Relaxed structures from a DFT study of interstitial Zn at the Ga core of the 30° Shockley partial in GaSb (F-43m)

They can include metastable forms and reference structures, such as a clean host or a free molecule. Learned potentials proposed many of the starting structures, and made any amorphous part.

The defect in the dipole's cell (Ga288Sb288Zn, charge -2), relaxed in r2SCAN:
577
Lattice="23.1983 -21.2788 1.0439 21.9976 21.2788 -0.9209 0 0 17.3492" pbc="T T T"
Sb 13.518 10.184 -0.388
Ga 31.073 11.066 -0.304
Sb 18.603 6.635 -0.188
Sb 26.128 6.622 -0.159
Ga 21.112 7.511 -0.154
Ga 28.622 7.503 -0.22
Sb 21.086 10.166 -0.168
Sb 28.591 10.154 -0.221
Ga 23.591 11.046 -0.163
Ga 16.042 11.057 -0.241
Sb 16.073 13.722 -0.214
Ga 26.093 14.588 -0.159
Sb 23.709 3.082 -0.069
Ga 18.671 3.981 -0.108
Ga 26.2 3.969 -0.1
Sb 23.594 13.702 -0.127
Ga 18.595 14.596 -0.136
Sb 26.122 17.243 -0.078
Sb 18.663 17.254 -0.043
Ga 21.182 18.154 -0.018
Sb 21.337 -0.453 0.081
Ga 16.457 0.449 0.076
Ga 23.825 0.43 0.056
Ga 34.671 0.776 0.096
Sb 19.002 -3.99 0.236
Sb 14.016 -0.485 0.176
Ga 14.038 -3.144 0.324
Ga 29.058 -3.102 0.259
Sb 34.238 -3.871 0.422
Ga 11.608 -6.824 0.51
Ga 34.215 -6.557 0.53
Sb 11.626 -4.212 0.52
Sb 9.078 -7.583 0.647
Ga 6.609 -3.129 0.78
Ga 36.79 -3.047 0.926
Sb 6.649 -0.455 0.938
Ga 4.213 0.479 1.046
Sb 44.597 -0.46 1.187
Ga 42.121 0.445 1.256
Sb 4.557 3.119 1.287
Sb 36.99 -0.408 1.416
Ga 7.112 3.985 1.354
Sb 7.178 6.647 1.467
Ga 37.327 4.061 1.608
Sb 37.355 6.697 1.658
Ga 9.716 7.505 1.687
Sb 12.363 3.04 1.844
Sb 34.853 3.211 1.829
Ga 32.356 7.568 1.811
Sb 32.339 10.206 1.838
Ga 12.255 11.105 1.754
Sb 14.808 6.634 1.87
Sb 29.886 6.63 1.937
Sb 17.312 10.177 1.94
Sb 10.364 -0.671 2.019
Ga 14.863 3.974 1.975
Ga 29.952 3.972 1.996
Sb 22.372 6.624 2.023
Ga 17.324 7.517 1.966
Ga 24.872 7.503 2.011
Sb 24.842 10.157 2
Ga 27.339 11.036 1.956
Ga 19.826 11.053 1.999
Sb 19.843 13.711 2.035
Sb 27.332 13.687 1.989
Sb 32.582 -0.422 2.091
Sb 19.944 3.09 2.082
Sb 27.465 3.087 2.068
Ga 22.443 3.97 2.089
Ga 22.351 14.596 2.053
Sb 22.405 17.252 2.142
Ga 24.91 18.151 2.119
Sb 25.123 -0.458 2.216
Ga 27.612 0.433 2.172
Ga 22.757 -17.269 2.341
Sb 17.609 -0.451 2.303
Ga 12.735 0.44 2.293
Ga 20.094 0.441 2.252
Sb 20.254 -18.168 2.383
Sb 22.829 -14.613 2.426
Ga 25.341 -13.727 2.434
Ga 22.83 -6.643 2.44
Sb 22.769 -3.99 2.373
Ga 17.752 -3.104 2.406
Ga 25.27 -3.109 2.374
Ga 17.849 -13.707 2.495
Sb 17.853 -11.06 2.524
Sb 25.368 -11.07 2.465
Ga 20.351 -10.178 2.472
Ga 27.884 -10.187 2.512
Sb 20.328 -7.526 2.459
Sb 27.88 -7.527 2.486
Ga 15.314 -6.663 2.548
Sb 15.272 -4.011 2.499
Sb 30.358 -3.971 2.467
Ga 32.869 -3.042 2.517
Ga 30.396 -6.632 2.567
Ga 10.336 -3.258 2.627
Sb 32.942 -11.093 2.675
Ga 12.848 -10.22 2.668
Sb 12.834 -7.579 2.703
Sb 35.478 -7.493 2.737
Ga 7.825 -6.713 2.833
Sb 7.842 -4.072 2.893
Zn 34.844 0.711 2.863
Ga 38.01 -6.648 2.987
Ga 8.102 0.458 2.998
Sb 38.068 -3.986 3.082
Ga 40.613 -3.123 3.178
Sb 3.053 -0.461 3.22
Ga 0.582 0.454 3.287
Sb 40.872 -0.466 3.406
Sb 8.422 3.074 3.507
Ga 38.405 0.42 3.573
Sb 38.523 3.105 3.742
Ga 10.991 3.883 3.94
Sb 10.992 6.575 3.886
Ga 36.111 7.553 3.852
Sb 13.518 10.184 3.95
Ga 33.629 4.134 4.026
Sb 33.596 6.752 3.977
Ga 13.51 7.504 4.013
Ga 31.09 11.059 4.029
Ga 28.633 7.513 4.113
Sb 28.598 10.165 4.113
Ga 16.038 11.064 4.097
Sb 16.062 13.731 4.127
Sb 16.152 3.09 4.185
Sb 31.205 3.087 4.156
Ga 18.664 3.972 4.233
Ga 26.205 3.969 4.233
Sb 18.596 6.629 4.151
Sb 26.139 6.624 4.174
Ga 21.106 7.508 4.184
Sb 21.087 10.165 4.168
Ga 23.592 11.049 4.173
Sb 23.605 13.707 4.208
Ga 18.585 14.6 4.206
Ga 26.108 14.594 4.176
Ga 31.315 0.412 4.292
Sb 23.715 3.085 4.264
Sb 18.644 17.258 4.304
Sb 26.159 17.253 4.255
Ga 21.161 18.152 4.326
Sb 21.389 -0.454 4.405
Sb 28.831 -0.453 4.374
Ga 16.29 0.446 4.443
Ga 23.872 0.434 4.377
Sb 23.99 -18.163 4.501
Ga 26.512 -17.265 4.51
Ga 21.507 -3.106 4.533
Ga 19.013 -17.274 4.574
Sb 19.079 -14.616 4.646
Sb 26.592 -14.608 4.604
Ga 21.579 -13.726 4.605
Sb 21.597 -11.069 4.637
Ga 24.105 -10.186 4.632
Sb 24.089 -7.529 4.616
Ga 26.601 -6.651 4.641
Ga 19.074 -6.647 4.631
Sb 19.016 -3.995 4.57
Sb 26.545 -3.996 4.563
Ga 29.051 -3.099 4.601
Sb 13.794 -0.482 4.567
Ga 29.118 -13.727 4.671
Sb 29.157 -11.062 4.692
Ga 16.603 -10.186 4.706
Sb 16.582 -7.538 4.7
Ga 14.011 -3.126 4.665
Sb 14.117 -11.092 4.8
Ga 31.683 -10.173 4.819
Sb 31.7 -7.495 4.761
Sb 34.249 -3.866 4.761
Ga 11.546 -6.649 4.857
Ga 34.22 -6.551 4.868
Sb 11.523 -3.982 4.872
Sb 9.071 -7.574 4.984
Ga 6.668 -3.142 5.108
Sb 6.915 -0.478 5.214
Ga 36.817 -3.073 5.261
Ga 4.416 0.453 5.338
Ga 34.874 0.695 5.274
Sb 44.514 -0.459 5.551
Ga 42.037 0.448 5.633
Sb 4.584 3.11 5.614
Sb 37.175 -0.459 5.749
Ga 7.126 3.978 5.674
Sb 7.189 6.644 5.793
Ga 37.335 4.063 5.939
Sb 37.36 6.7 6.003
Ga 9.723 7.503 6.018
Sb 34.871 3.2 6.132
Ga 12.255 11.104 6.091
Sb 12.325 3.025 6.196
Sb 14.797 6.621 6.212
Ga 32.355 7.569 6.178
Sb 32.339 10.206 6.186
Ga 14.842 3.954 6.321
Ga 29.939 3.982 6.309
Sb 29.881 6.637 6.276
Ga 17.316 7.509 6.304
Ga 24.875 7.502 6.342
Sb 17.31 10.171 6.274
Sb 24.841 10.155 6.335
Ga 19.825 11.049 6.334
Ga 27.338 11.031 6.294
Sb 27.326 13.68 6.332
Sb 32.719 -0.387 6.435
Sb 19.95 3.09 6.415
Sb 27.457 3.086 6.407
Ga 22.447 3.97 6.423
Sb 22.375 6.623 6.356
Sb 19.847 13.707 6.366
Ga 22.356 14.596 6.385
Ga 24.92 18.158 6.442
Ga 20.117 0.441 6.547
Ga 27.581 0.432 6.534
Sb 22.415 17.253 6.468
Sb 17.639 -0.457 6.573
Sb 25.1 -0.459 6.572
Sb 20.241 -18.167 6.726
Ga 22.748 -17.267 6.683
Sb 22.765 -3.992 6.715
Ga 17.754 -3.108 6.729
Ga 25.266 -3.11 6.713
Sb 22.824 -14.611 6.765
Ga 17.852 -13.706 6.832
Ga 25.335 -13.72 6.773
Sb 25.368 -11.063 6.802
Ga 20.351 -10.177 6.813
Sb 20.326 -7.525 6.803
Sb 27.886 -7.52 6.823
Ga 22.827 -6.645 6.781
Sb 15.276 -4.017 6.818
Sb 30.373 -3.958 6.8
Ga 12.575 0.43 6.79
Sb 17.854 -11.058 6.866
Ga 27.886 -10.182 6.851
Ga 15.32 -6.667 6.873
Ga 30.404 -6.622 6.902
Ga 32.887 -3.02 6.854
Sb 32.944 -11.096 7.012
Ga 12.848 -10.224 6.967
Sb 12.838 -7.585 6.966
Sb 35.475 -7.495 7.078
Ga 7.818 -6.723 7.177
Ga 10.306 -3.253 7.15
Ga 38.004 -6.647 7.339
Sb 7.818 -4.085 7.265
Sb 38.051 -3.984 7.447
Ga 40.594 -3.116 7.53
Sb 3.104 -0.452 7.479
Ga 7.933 0.481 7.501
Ga 0.628 0.455 7.564
Sb 10.29 -0.664 7.765
Sb 40.796 -0.455 7.805
Sb 8.386 3.091 7.861
Ga 38.316 0.47 7.971
Sb 38.513 3.133 8.094
Sb 10.983 6.58 8.228
Ga 36.104 7.57 8.191
Ga 10.971 3.891 8.289
Ga 33.633 4.039 8.323
Sb 33.615 6.687 8.317
Sb 13.519 10.183 8.286
Ga 13.504 7.505 8.351
Ga 16.042 11.056 8.434
Ga 31.075 11.063 8.365
Sb 16.172 3.086 8.519
Sb 31.175 3.121 8.488
Sb 18.604 6.635 8.486
Sb 26.129 6.622 8.513
Ga 21.112 7.51 8.519
Ga 28.623 7.504 8.453
Sb 21.087 10.166 8.505
Sb 28.591 10.155 8.451
Ga 23.592 11.046 8.51
Sb 16.074 13.72 8.46
Sb 23.595 13.702 8.546
Ga 18.596 14.596 8.538
Ga 26.093 14.587 8.514
Ga 31.372 0.473 8.553
Sb 23.707 3.082 8.603
Ga 18.672 3.981 8.565
Ga 26.198 3.969 8.571
Sb 26.123 17.242 8.595
Sb 18.664 17.254 8.63
Sb 28.888 -0.447 8.689
Ga 16.457 0.449 8.75
Ga 23.824 0.429 8.721
Ga 21.184 18.153 8.657
Sb 24.001 -18.163 8.829
Ga 26.521 -17.266 8.836
Sb 14.016 -0.486 8.85
Sb 21.336 -0.453 8.75
Ga 19.014 -17.27 8.919
Sb 26.597 -14.609 8.932
Ga 21.578 -13.725 8.945
Sb 19.001 -3.991 8.91
Sb 26.55 -3.989 8.898
Ga 21.494 -3.104 8.871
Ga 29.06 -3.096 8.933
Sb 19.077 -14.613 8.988
Ga 29.125 -13.737 9.002
Sb 21.601 -11.069 8.975
Sb 29.157 -11.07 9.028
Ga 16.592 -10.186 9.045
Ga 24.107 -10.184 8.971
Sb 16.566 -7.536 9.041
Sb 24.095 -7.528 8.953
Ga 19.06 -6.644 8.971
Ga 26.606 -6.646 8.977
Ga 14.037 -3.144 8.998
Sb 14.094 -11.062 9.14
Sb 31.693 -7.499 9.099
Sb 34.231 -3.877 9.105
Ga 31.681 -10.177 9.155
Ga 11.609 -6.825 9.184
Ga 34.212 -6.561 9.209
Sb 11.626 -4.213 9.194
Sb 9.079 -7.584 9.318
Ga 6.609 -3.129 9.453
Ga 36.775 -3.039 9.614
Sb 6.65 -0.455 9.611
Ga 4.215 0.479 9.718
Sb 44.605 -0.461 9.863
Ga 42.132 0.444 9.933
Sb 4.558 3.119 9.961
Ga 7.113 3.984 10.028
Sb 36.946 -0.393 10.093
Sb 7.179 6.646 10.142
Ga 37.315 4.052 10.3
Sb 37.351 6.691 10.338
Ga 9.716 7.504 10.361
Ga 12.256 11.1 10.428
Sb 12.364 3.04 10.518
Sb 34.827 3.23 10.51
Sb 14.809 6.633 10.544
Ga 32.352 7.576 10.485
Sb 32.336 10.212 10.511
Ga 14.864 3.973 10.649
Sb 29.882 6.638 10.614
Ga 17.326 7.514 10.64
Sb 17.313 10.174 10.614
Ga 27.339 11.036 10.63
Sb 10.364 -0.671 10.693
Sb 27.457 3.089 10.743
Ga 29.94 3.983 10.677
Sb 22.373 6.623 10.696
Ga 24.873 7.503 10.684
Sb 24.842 10.157 10.674
Ga 19.827 11.05 10.672
Sb 19.845 13.708 10.707
Sb 27.332 13.687 10.663
Ga 22.353 14.594 10.727
Sb 32.519 -0.434 10.779
Ga 27.593 0.435 10.835
Sb 19.944 3.09 10.756
Ga 22.444 3.97 10.763
Sb 22.408 17.251 10.816
Ga 24.912 18.15 10.793
Sb 25.109 -0.458 10.885
Ga 20.094 0.441 10.924
Ga 22.76 -17.268 11.017
Sb 22.766 -3.992 11.047
Ga 25.266 -3.11 11.047
Sb 17.609 -0.451 10.977
Ga 12.736 0.44 10.967
Sb 20.259 -18.169 11.058
Sb 22.83 -14.613 11.101
Ga 25.342 -13.728 11.109
Sb 25.367 -11.07 11.14
Ga 20.349 -10.18 11.147
Sb 20.327 -7.527 11.134
Ga 22.828 -6.644 11.114
Sb 30.349 -3.976 11.143
Ga 17.752 -3.103 11.08
Ga 17.845 -13.71 11.172
Sb 17.851 -11.062 11.2
Ga 27.883 -10.189 11.186
Sb 27.877 -7.529 11.161
Ga 15.314 -6.662 11.223
Ga 30.393 -6.636 11.243
Sb 15.272 -4.011 11.174
Ga 32.859 -3.05 11.199
Sb 32.942 -11.095 11.35
Ga 12.846 -10.218 11.343
Ga 10.337 -3.258 11.301
Ga 34.811 0.71 11.312
Sb 12.833 -7.577 11.377
Sb 35.48 -7.499 11.411
Ga 7.825 -6.712 11.504
Sb 7.842 -4.072 11.566
Ga 38.011 -6.651 11.662
Ga 8.102 0.457 11.672
Sb 38.069 -3.99 11.754
Ga 40.616 -3.127 11.852
Sb 3.061 -0.462 11.894
Ga 0.593 0.454 11.959
Sb 40.883 -0.471 12.08
Ga 38.41 0.387 12.204
Sb 8.423 3.073 12.182
Sb 38.531 3.08 12.414
Ga 36.107 7.556 12.527
Ga 10.992 3.882 12.614
Sb 10.992 6.574 12.561
Sb 13.519 10.181 12.624
Ga 33.621 4.167 12.671
Sb 33.585 6.777 12.659
Ga 13.51 7.501 12.687
Ga 31.086 11.066 12.702
Sb 31.201 3.092 12.825
Sb 18.597 6.628 12.826
Sb 26.137 6.625 12.85
Ga 28.629 7.517 12.789
Sb 21.088 10.165 12.843
Sb 28.596 10.168 12.789
Ga 23.593 11.048 12.848
Ga 16.04 11.059 12.771
Sb 16.066 13.725 12.799
Ga 31.243 0.409 12.931
Sb 16.153 3.09 12.86
Sb 23.713 3.085 12.94
Ga 18.665 3.971 12.908
Ga 26.202 3.971 12.91
Ga 21.107 7.507 12.859
Sb 23.606 13.706 12.883
Ga 18.588 14.594 12.879
Ga 26.109 14.594 12.851
Sb 26.159 17.252 12.93
Sb 28.779 -0.458 13.05
Sb 18.649 17.251 12.975
Ga 21.165 18.15 12.999
Sb 21.384 -0.454 13.079
Ga 16.292 0.446 13.118
Ga 23.865 0.434 13.05
Sb 23.994 -18.163 13.175
Ga 19.013 -17.276 13.246
Ga 26.514 -17.265 13.185
Sb 19.015 -3.995 13.245
Sb 26.537 -3.999 13.237
Ga 21.506 -3.106 13.208
Sb 13.796 -0.481 13.242
Sb 19.078 -14.619 13.32
Sb 26.593 -14.608 13.279
Ga 21.578 -13.728 13.279
Ga 29.119 -13.728 13.345
Sb 21.596 -11.071 13.312
Ga 24.103 -10.187 13.307
Sb 24.086 -7.532 13.291
Ga 26.597 -6.654 13.316
Ga 19.074 -6.647 13.306
Ga 14.012 -3.125 13.34
Ga 29.041 -3.101 13.275
Sb 29.156 -11.063 13.367
Ga 16.603 -10.184 13.381
Sb 16.581 -7.537 13.375
Sb 31.698 -7.499 13.435
Sb 34.249 -3.878 13.433
Sb 14.117 -11.089 13.476
Ga 31.682 -10.176 13.494
Ga 11.546 -6.647 13.532
Ga 34.22 -6.562 13.541
Sb 11.523 -3.98 13.547
Sb 9.07 -7.569 13.658
Ga 6.669 -3.143 13.783
Ga 34.866 0.697 13.822
Ga 36.815 -3.077 13.929
Sb 6.917 -0.479 13.889
Ga 4.418 0.453 14.014
Sb 44.526 -0.461 14.222
Ga 42.054 0.448 14.295
Sb 4.585 3.11 14.29
Ga 7.127 3.978 14.35
Sb 37.157 -0.457 14.393
Sb 7.19 6.643 14.468
Ga 37.333 4.046 14.599
Sb 37.357 6.687 14.672
Ga 9.723 7.502 14.693
Sb 34.858 3.193 14.771
Ga 12.256 11.101 14.766
Sb 12.325 3.024 14.871
Sb 14.797 6.62 14.888
Ga 32.342 7.59 14.851
Sb 17.31 10.17 14.949
Sb 32.334 10.222 14.862
Sb 32.691 -0.391 15.034
Ga 14.842 3.953 14.996
Ga 29.942 3.98 14.982
Sb 22.375 6.623 15.032
Sb 29.877 6.637 14.951
Ga 17.316 7.508 14.979
Ga 24.874 7.502 15.019
Sb 24.84 10.155 15.012
Ga 19.825 11.047 15.009
Ga 27.337 11.032 14.971
Sb 19.848 13.706 15.042
Sb 27.326 13.681 15.009
Sb 19.95 3.09 15.092
Sb 27.457 3.089 15.085
Ga 22.447 3.97 15.1
Ga 22.357 14.595 15.06
Sb 22.415 17.252 15.144
Ga 24.92 18.158 15.117
Sb 17.64 -0.457 15.249
Sb 25.083 -0.461 15.25
Ga 20.118 0.441 15.224
Ga 27.557 0.436 15.214
Sb 20.245 -18.167 15.396
Ga 22.751 -17.267 15.356
Sb 22.825 -14.612 15.439
Ga 25.336 -13.72 15.447
Sb 22.763 -3.993 15.39
Ga 17.755 -3.108 15.405
Ga 25.262 -3.112 15.389
Ga 17.848 -13.711 15.504
Sb 17.851 -11.062 15.54
Sb 25.368 -11.063 15.477
Ga 20.349 -10.18 15.488
Ga 27.886 -10.181 15.525
Sb 20.324 -7.527 15.478
Sb 27.886 -7.52 15.497
Ga 15.32 -6.665 15.547
Ga 22.825 -6.647 15.456
Sb 15.276 -4.016 15.493
Sb 30.37 -3.955 15.472
Ga 32.886 -3.022 15.518
Ga 12.575 0.43 15.465
Ga 12.847 -10.221 15.642
Sb 12.837 -7.582 15.641
Ga 30.405 -6.62 15.576
Sb 32.944 -11.097 15.687
Sb 35.476 -7.498 15.751
Ga 10.306 -3.252 15.826
Ga 7.817 -6.722 15.853
Sb 7.818 -4.085 15.942
Ga 38.007 -6.653 16.008
Sb 38.058 -3.992 16.111
Ga 40.6 -3.126 16.198
Sb 3.105 -0.452 16.156
Ga 0.628 0.455 16.24
Ga 7.933 0.48 16.177
Sb 10.29 -0.663 16.441
Sb 40.814 -0.464 16.457
Sb 8.385 3.091 16.537
Ga 38.341 0.452 16.627
Sb 38.513 3.122 16.758
Sb 10.983 6.58 16.903
Ga 36.109 7.573 16.859
Ga 10.971 3.892 16.964
Ga 33.642 4.062 16.997
Sb 33.615 6.706 16.977
Ga 13.504 7.506 17.026
Ga 31.359 0.45 17.211
Sb 16.171 3.086 17.194
Sb 31.191 3.107 17.154
Sb 28.872 -0.455 17.356
Sb 24.001 -18.163 17.504
Ga 26.521 -17.266 17.511
Ga 21.495 -3.104 17.548
Ga 19.014 -17.272 17.588
Sb 26.597 -14.609 17.607
Ga 21.578 -13.727 17.618
Sb 21.6 -11.071 17.649
Ga 24.107 -10.185 17.645
Sb 24.094 -7.529 17.627
Ga 19.061 -6.643 17.646
Sb 26.549 -3.992 17.573
Sb 19.076 -14.615 17.659
Ga 29.125 -13.736 17.677
Sb 29.158 -11.068 17.702
Ga 16.594 -10.184 17.718
Sb 16.567 -7.534 17.715
Ga 26.605 -6.648 17.651
Sb 14.096 -11.059 17.811
Ga 31.682 -10.175 17.83
Sb 31.695 -7.496 17.773
